Calculated properties

Formula  Symmetry  Method  Remark  Bulk modulus B0 [GPa]
Na2LiAgBe4Sb4  C2/m  r2SCAN  doubtful: this method may have relaxed the cell to another structure than the given one  40